Task: estimate the SevenNet-l3i5 (machine-learned potential) result for SrAl2SnO6 (strontium aluminum tin oxide) [R32] (remark: without LO-TO splitting).
Answer: highest-frequency Γ mode without LO–TO splitting 780 cm^-1